compound; symmetry; functional; mean formation energy of a set of vacancies [eV]
MnIr₇; No. 225; r2SCAN+rVV10; 1.94
L21 Ni₂MnGa; -; r2SCAN; 0.66
hexagonal Sc3In; P63/mmc; r2SCAN; 1.78
FeNi₇; No. 225; r2SCAN; 1.65